[r2SCAN meta-GGA] tetragonal PdCdF4 (I4/mcm): average QTAIM charge of Cd = 1.56 e, average QTAIM charge of Pd = 1.17 e, average QTAIM charge of F = -0.68 e
[r2SCAN meta-GGA] HoCo3Ga2 (P6/mmm): average QTAIM charge of Ho = 1.56 e, average QTAIM charge of Co = -0.43 e, average QTAIM charge of Ga = -0.14 e
[r²SCAN+rVV10] C32H24N2O2 (C2): average QTAIM charge of C = 0.11 e, average QTAIM charge of H = 0.06 e, average QTAIM charge of O = -1.16 e, average QTAIM charge of N = -1.32 e
[r2SCAN meta-GGA] orthorhombic IrRu2W (Amm2): average QTAIM charge of W = 1.07 e, average QTAIM charge of Ru = -0.19 e, average QTAIM charge of Ir = -0.69 e
[r2SCAN meta-GGA] orthorhombic Pd2RhFe3 (Cmmm): average QTAIM charge of Fe = 0.62 e, average QTAIM charge of Rh = -0.61 e, average QTAIM charge of Pd = -0.62 e
[r²SCAN+U] monoclinic Co3NiTlO8 (C2/m): average QTAIM charge of Tl = 1.62 e, average QTAIM charge of Ni = 1.48 e, average QTAIM charge of Co = 1.55 e, average QTAIM charge of O = -0.97 e
[r2SCAN meta-GGA] rhombohedral Rb2PbSe2O8 (R-3m): average QTAIM charge of Rb = 0.89 e, average QTAIM charge of Pb = 1.55 e, average QTAIM charge of Se = 2.95 e, average QTAIM charge of O = -1.15 e
[r2SCAN meta-GGA] Sr2Rh3Ge (R-3m): average QTAIM charge of Sr = 1.26 e, average QTAIM charge of Rh = -0.77 e, average QTAIM charge of Ge = -0.22 e
[r²SCAN+rVV10] tetragonal Cs2SbI5 (I4mm): average QTAIM charge of Cs = 0.84 e, average QTAIM charge of Sb = 1.01 e, average QTAIM charge of I = -0.54 e
[r2SCAN meta-GGA] tetragonal RuV2Hf2 (I4/mmm): average QTAIM charge of Hf = 1.11 e, average QTAIM charge of V = -0.22 e, average QTAIM charge of Ru = -1.78 e
[r²SCAN+U] monoclinic Pu4SrO12 (C2/m): average QTAIM charge of Sr = 1.63 e, average QTAIM charge of Pu = 2.68 e, average QTAIM charge of O = -1.03 e
[r²SCAN+rVV10] orthorhombic Al2Te5 (Cmc2_1): average QTAIM charge of Al = 1.96 e, average QTAIM charge of Te = -0.79 e
[r2SCAN meta-GGA] tetragonal PdZr2Hf (P4/mmm): average QTAIM charge of Hf = 0.04 e, average QTAIM charge of Zr = 0.80 e, average QTAIM charge of Pd = -1.46 e
[r2SCAN meta-GGA] monoclinic TiCr2Na3Se6 (C2/m): average QTAIM charge of Na = 0.85 e, average QTAIM charge of Cr = 1.29 e, average QTAIM charge of Ti = 1.65 e, average QTAIM charge of Se = -1.13 e
[r2SCAN meta-GGA] Pd4Pt5Zn (P4/mmm): average QTAIM charge of Pd = 0.13 e, average QTAIM charge of Pt = -0.24 e, average QTAIM charge of Zn = 0.68 e
[r2SCAN meta-GGA] orthorhombic ordered Hf0.5Zr0.5Si (Pmn2_1): average QTAIM charge of Hf = 1.36 e, average QTAIM charge of Zr = 1.34 e, average QTAIM charge of Si = -1.35 e
[r2SCAN meta-GGA] monoclinic TlMg3Li6 (P2_1/m): average QTAIM charge of Li = 0.84 e, average QTAIM charge of Mg = -0.93 e, average QTAIM charge of Tl = -2.23 e
[r2SCAN meta-GGA] Ba2IrAuC (P4/mmm): average QTAIM charge of Ba = 1.33 e, average QTAIM charge of Ir = -0.54 e, average QTAIM charge of Au = -0.97 e, average QTAIM charge of C = -1.16 e
[r²SCAN+U] rhombohedral AmCe6O12 (R-3): average QTAIM charge of Ce = 2.27 e, average QTAIM charge of Am = 2.15 e, average QTAIM charge of O = -1.32 e
[r2SCAN meta-GGA] monoclinic Ti6NSe2 (C2/m): average QTAIM charge of Ti = 0.88 e, average QTAIM charge of N = -1.92 e, average QTAIM charge of Se = -1.69 e
[r²SCAN+rVV10] triclinic C14H22CoN4O12 (P-1): average QTAIM charge of N = -1.32 e, average QTAIM charge of H = 0.36 e, average QTAIM charge of Co = 1.43 e, average QTAIM charge of C = 0.78 e, average QTAIM charge of O = -1.25 e
[r²SCAN+rVV10] Rb2Na2HgAs2 (R-3m): average QTAIM charge of Rb = 0.71 e, average QTAIM charge of Na = 0.81 e, average QTAIM charge of Hg = -0.38 e, average QTAIM charge of As = -1.34 e
[r2SCAN meta-GGA] monoclinic SnCoLa4 (C2/m): average QTAIM charge of La = 0.82 e, average QTAIM charge of Co = -1.39 e, average QTAIM charge of Sn = -1.90 e
[r²SCAN+U] monoclinic VCu4Cl6F (Cm): average QTAIM charge of Cu = 0.78 e, average QTAIM charge of V = 1.55 e, average QTAIM charge of Cl = -0.65 e, average QTAIM charge of F = -0.78 e